Simulation summary

CdTe₆Zn₅ (P3m1) by PBE+D3 → atomic volume 30 A^3/atom